Calculated properties

HgCd2SeS2 (Cmc21); r2SCAN+rVV10; spontaneous polarisation: 51.8 μC/cm²; upper limit of the energy barrier to polarisation reversal: 90.9 meV per atom; upper bound on the polar well depth: 90.9 meV per atom; upper limit of the intrinsic coercive field: 22.6 MV/cm; energy of the nonpolar reference structure relative to the polar phase: 90.9 meV per atom